{"formula": "Ta₃Ni₂Pt₃", "sg": "Immm", "xc": "r²SCAN", "interband ε2 (0.5 eV)": 59, "interband ε2 (0.75 eV)": 48, "interband ε2 (1 eV)": 40, "interband ε2 (1.25 eV)": 38, "interband ε2 (1.5 eV)": 30, "interband ε2 (2 eV)": 29}
{"formula": "CeAm₂O₆", "sg": "P3̄m1", "xc": "r²SCAN", "interband ε2 (3 eV)": 3.9, "interband ε2 (5 eV)": 4.5}
{"formula": "YMgPd4Zn2", "sg": "R-3m", "xc": "r²SCAN", "interband ε2 (3 eV)": 8.3, "interband ε2 (5 eV)": 5.2}
{"formula": "Ra4SbBr4", "sg": "C2/m", "xc": "r²SCAN+rVV10", "interband ε2 (3 eV)": 2.9, "interband ε2 (5 eV)": 2.5}